Computed values

LAK with a full core hole on r²SCAN geometries gives an O atom (neighbours Zn at 1.94 Å (which has 4 O), Zn at 2.08 Å (6 O), In at 2.10 Å (6 O), Zn at 2.13 Å (5 O)) in amorphous InGaZnO4 (a-InGaZnO4) (defect-free quenched configuration #7, spectral broadening 1 eV, measured ZnO peak used as the energy calibration standard) (remark: not checked against measurements; a learned potential made the glass) a peak cross-section of the O K-edge absorption (1st of 4 peaks) of 1.01 Mb, a peak cross-section of the O K-edge absorption (2nd of 4 peaks) of 0.82 Mb, a peak cross-section of the O K-edge absorption (3rd of 4 peaks) of 0.73 Mb and a peak cross-section of the O K-edge absorption (4th of 4 peaks) of 0.44 Mb.